Computed values

[PBEsol ΔSCF on r2SCAN+rVV10 geometries] clean GaAs(110) surface, B atom (bonded to 3 F, and to As of the surface) of intact adsorbed BF3, adsorbate coverage of 0.74 per nm² (remark: not checked against measurements): B 1s BE shift from B with 3 bonded F neighbors in BF3 vapor = -4.68 eV
[RPBE ΔSCF on r2SCAN+rVV10 geometries] TaN(100) (cubic, clean, distorted), B atom (bonded to 3 Cl, and to N of the surface) of intact adsorbed BCl3, adsorbate coverage of 0.65 per nm² (remark: not checked against measurements; the thin slab distorts; the surface is metastable, as it has a lower form; the slab is probably too thin, so it may be 0.4 eV off; a bond of the surface opens): shift in B 1s core ionisation energy (binding energy plus adsorbate-free surface work function) relative to boron attached to 3 Cl in BCl3 gas = -3.68 eV
[PBEsol ΔSCF on r2SCAN geometries] carbon [#227], complex formed by sulfur on a lattice site and boron on a lattice site, charge -1, atom: B with 3 C at 1.55 to 1.57 Å and 1 S at 1.75 Å, part of the defect (remark: such values missed their lab check, which had only other elements; one k-point can split like atoms by about 0.3 eV): B 1s core-level shift with respect to B_C in the -1 charge state = 0.80 eV
[r2SCAN ΔSCF on r2SCAN+rVV10 geometries] pristine Co(0001), B atom (bonded to 3 Cl, and to 3 Co of the surface) of intact adsorbed BCl3, adsorbate coverage of 1.19 per nm² (remark: not checked against measurements; at best metastable, as a reacted form is lower): shift in B 1s core ionisation energy (binding energy plus adsorbate-free surface work function) relative to boron attached to 3 Cl in BCl3 gas = -3.46 eV, boron 1s chemical shift (initial-state part, relative to boron bonded to 3 Cl in BCl3 vapour, after adding the work function of the surface without adsorbates) = -0.18 eV, final-state (FS) term of the B 1s CLS (ref. B bound to 3 Cl in BCl3 gas, adsorbate-free surface WF added) = -3.28 eV
[HSE06 ΔSCF on r2SCAN geometries] h-BN [P63/mmc], N on B's site next to interstitial H, at the measured lattice, charge +1, atom: B with 3 N at 1.43 to 1.47 Å, 2.5 Å from the defect (remark: such values missed their lab check, which had only other elements): binding-energy shift of the B 1s photoemission peak from its position in the defect-free material = 1.38 eV